First-principles data

cesium rubidium strontium bromide Cs<sub>2</sub>RbSr<sub>2</sub>Br<sub>7</sub> (I4/mmm) / r2SCAN+rVV10 shifted to the HSE06 gap / n<sub>o</sub>(589 nm): 1.67 / refractive index at 589 nm for light polarized along c: 1.68
Cu6Zn8Ge (R-3) / DFT-r2SCAN / interband imaginary permittivity ε″ at 0.5 eV: 141 / interband imaginary permittivity ε″ at 0.75 eV: 50 / interband imaginary permittivity ε″ at 1 eV: 29 / interband imaginary permittivity ε″ at 1.25 eV: 25 / interband imaginary permittivity ε″ at 1.5 eV: 24 / interband imaginary permittivity ε″ at 2 eV: 18
lithium actinium titanium oxide LiAc<sub>4</sub>Ti<sub>3</sub>O<sub>12</sub> (P-1) / r2SCAN+U / conduction-band effective mass at 2° from [1−10]: 2.2 m0 / conduction-band effective mass at 3° from [110]: 2.4 m0 / electron effective mass at 3° from the normal to the ab plane: 3.4 m0
Ca4Zn3Ge (R-3m) / DFT-r2SCAN / average volume per atom: 24.1 Å3/atom